DFT results

At the GW (G₀W₀@r2SCAN) level, SiAsS3 in C2/m, #12 shows a theoretical band gap of 2.6 eV. At the DFT-HSE06 level, cobalt dititanate in C2/c, #15 shows a theoretical band gap of 3.1 eV. According to DFT-r2SCAN, Y2Co2IrB6 in Cmmm, #65 has a theoretical band gap of 0.0 eV. According to DFT-HSE06, RbK2UCl6 in R3, #146 has a theoretical band gap of 3.1 eV. At the DFT-HSE06 level, BaMnS3 in Pnma shows a theoretical band gap of 1.1 eV. According to DFT-HSE06, Sr2MnTiO6 in Fm-3m has a theoretical band gap of 2.7 eV. According to r2SCAN+rVV10, K2CeSc2Se6 in C2/m has a theoretical band gap of 1.0 eV. At the r2SCAN+rVV10 level, CsK4AuAs2 in P6_3/mmc, #194 shows a theoretical band gap of 0.8 eV. According to r2SCAN+U, Mg2FeAsO6 in R3, #146 has a theoretical band gap of 2.6 eV. According to DFT-HSE06, PdAgAu in C2, #5 has a theoretical band gap of 0.0 eV. According to DFT-r2SCAN, GdCuPb in P63/mmc has a theoretical band gap of 0.0 eV. According to DFT-HSE06, Ba3SiBr2 in C2/m, #12 has a theoretical band gap of 0.5 eV. According to DFT-HSE06, Pt2AuIn in P4/mmm has a theoretical band gap of 0.0 eV. At the DFT-r2SCAN level, CaSc2Cu4Si4 in Immm, #71 shows a theoretical band gap of 0.0 eV. According to DFT-r2SCAN, MoPd3 in R-3m has a theoretical band gap of 0.0 eV. At the DFT-HSE06 level, NaBi(SO4)2 in P21/m shows a theoretical band gap of 5.8 eV. According to DFT-r2SCAN, TiRu5Ga4 in P4/mmm has a theoretical band gap of 0.0 eV. At the DFT-HSE06 level, Zr2Pd2InBi in I-42d, #122 shows a theoretical band gap of 0.6 eV. According to DFT-r2SCAN, Ba7H12I2 in P-6, #174 has a theoretical band gap of 3.6 eV. According to DFT-HSE06, Ca3GeCl8 in R-3m has a theoretical band gap of 4.7 eV. At the DFT-HSE06 level, ordered Mg0.5Hg0.5S in Cm, #8 shows a theoretical band gap of 2.0 eV. At the DFT-HSE06 level, C3H2CuN7 in P2_1/c, #14 shows a theoretical band gap of 3.6 eV. According to DFT-HSE06, MnSnGeCl6 in P-31c, #163 has a theoretical band gap of 3.3 eV. At the DFT-HSE06 level, LaGeSe3 in P21/c shows a theoretical band gap of 2.3 eV.